When an O vacancy near the interface of amorphous Al2O3 on amorphous SiO2 (6.1 Å into the amorphous SiO2 from interface 1, total charge 0, reaction: among the atoms of Si-Si + H2O, a step that breaks O-H and forms Si-H) is calculated with RPBE (remark: one path at one site in one model; may include a change elsewhere in the stack; not checked against measurements), the ΔE_FS vs. neutral site + H2O(g) is -2.96 eV.